AgCdScCl₆ (No. 163) / r2SCAN+rVV10 shifted to the HSE06 gap / onset of direct absorption at 1 per μm 4.42 eV / calculated onset above band gap 0.10 eV / onset of direct absorption at 10 per μm 4.63 eV / direct absorption at 589 nm 0.00 per μm / efficiency of an ideal solar cell 0.5 μm thick by direct absorption 0.0 %
SbP₂O₇ (No. 14) / r2SCAN shifted to the HSE06 gap / onset of direct absorption at 1 per μm 4.36 eV / calculated onset above band gap 0.14 eV / onset of direct absorption at 10 per μm 6.21 eV / direct absorption at 589 nm 0.00 per μm / efficiency of an ideal solar cell 0.5 μm thick by direct absorption 0.0 %